When CsRbHfCl4Br2 (space group I-4m2) is calculated with r²SCAN+rVV10 (remark: doubtful: the cell and its end members may not have kept one structure), the formation energy referenced to the I4/mmm phases of Rb₂HfCl₄Br₂ and Cs₂HfCl₄Br₂ is 2.288 meV atom⁻¹.